Simulation summary

With DFT-r2SCAN, we obtain for CaPtAs (space group P-6m2) an E_form of -1.1 eV atom⁻¹. With vdW-DF-C09, we obtain for monoclinic BaSrMgSi2O7 (space group P2_1) (remark: doubtful: it includes the strain energy of another functional's geometry) an E_form of -3.2 eV atom⁻¹. Calculations on Ca3Lu4O9 (space group R3) with DFT-HSE06 yield an E_form of -3.3 eV atom⁻¹. Calculations on rhombohedral CaPdCuGa (space group R3m) with rMS-RPBEl (remark: doubtful: it includes the strain energy of another functional's geometry) yield an E_form of -0.5 eV atom⁻¹. With DFT-HSE06, we obtain for trigonal Zr5Te6 (space group P-3m1) an E_form of -1.1 eV atom⁻¹. With MS1, we obtain for trigonal Ba3As2O2Se6 (space group P-3m1) an E_form of -1.4 eV atom⁻¹. With MACE-MPA-0 (machine-learned potential), we obtain for Y3PdAg2 (space group P-3m1) an E_form of -0.5 eV atom⁻¹. With N12, we obtain for tetragonal ZrHfO4 (space group I4_1/a) an E_form of -3.5 eV atom⁻¹. With DFT-r2SCAN, we obtain for YCu4Al2 (space group I4/mmm) an E_form of -0.4 eV atom⁻¹. Calculations on orthorhombic Co2RhNi2Al5 (space group Amm2) with DFT-r2SCAN yield an E_form of -0.7 eV atom⁻¹. Calculations on tetragonal Fe4IrAl5 (space group P4/mmm) with MACE-MPA-0 (machine-learned potential) yield an E_form of -0.5 eV atom⁻¹. Calculations on Ti3VC3 (space group Cmcm) with DFT (LDA) (remark: doubtful: it includes the strain energy of another functional's geometry) yield an E_form of -0.7 eV atom⁻¹.